Calculated properties

formula; space group; case; theory; remark; result; experiment
Ga4In7AlAs12; P1; -; PET-OMat-S (machine-learned potential); -; compression modulus 52 GPa; -
NaLiSb2Se4; Cm; (010) surface, 8.6 Å film; SCAN; -; conduction band minimum below the vacuum level 4.58 eV; -
Sn2CuAg2Pd3; Pmm2; As_Sn (site 1 of 2), dopant: As, 12.5%; r2SCAN; -; "lattice parameter along the a axis 4.657 Å; lattice constant b 5.766 Å; unit-cell edge length c 4.889 Å; mean distance between the dopant and its 12 nearest neighbours 2.836 Å; ΔV/V (per-atom volumes) -0.579 %"; -
Na2Mn2AsSb; P4mm; -; PBEsol; -; highest spin magnetic moment among all atomic sites 3.404 Bohr magnetons; -
ZnSnP2; P-4m2; Te substituting for P, 1 in 16; PBE; -; substitution energy E_sub 0.66 eV; -
TaGe2; P3212; neutral Ge vacancy, 27-atom cell; PBEsol; -; density of states N(E) averaged over approximately EF ± 0.4 eV 0.326 states/eV per atom; -
Ga4AlSb5; Cm; P substituting for Sb (site 1 of 5), 1 in 15; r2SCAN; -; substitution energy E_sub -0.32 eV; -
WMoS2Se2; P-6m2; neutral Se interstitial, 24-atom cell, from the pure elements; PBEsol; doubtful: it includes the strain energy of another functional's geometry; formation energy E_f 4.15 eV; -
ordered ZnSe0.5Te0.5; P3m1; (11-20)-oriented surface, 8.3 Å slab; PBEsol; -; calculated energy band gap 1.94 eV; bulk ZnSe0.5Te0.5 (alloy, F-43m): band gap = 2.3 eV
Zn5SSe2Te2; R3m; (11-20) surface, 4.1 Å film; LDA; -; calculated Eg (direct) 2.477 eV; -
NaO3Br; P2_13; (001)-oriented surface, 13.3 Å slab; r2SCAN; -; IP 7.09 eV; -
Sn2CdTe3; P-3m1; Te_Cd (q = 0), 24 atoms per supercell; PBE; doubtful; density of states N(E) averaged over approximately EF ± 0.4 eV 0.349 states/eV per atom; -